First-principles data

* Sr2Zn3O5 (space group Immm), (112) surface: r2SCAN surface energy 1.0 J/m²
* Ba3Cu2ScInO5Te2 (021) (space group Cmce): r2SCAN (remark: may be polar) surface energy 0.8 J/m²
* ZnBe3Se4 (210) (space group Pmn2_1): r2SCAN+rVV10 surface energy 0.6 J/m²
* barium trititanate (100) (space group P2_1/m): r2SCAN surface energy 0.8 J/m²
* Ta7Nb12N20 (10-11) (space group R-3m): r2SCAN surface energy 2.4 J/m²
* La8Sc8SbAsSe20Br2 (10-1) (space group P1): r2SCAN surface energy 0.6 J/m²
* LuCuO2 (space group P63/mmc), (21-30) surface: r2SCAN surface energy 1.1 J/m²
* C12As4N12BrF31 (space group P1), (10-2) surface: r2SCAN+rVV10 surface energy 0.1 J/m²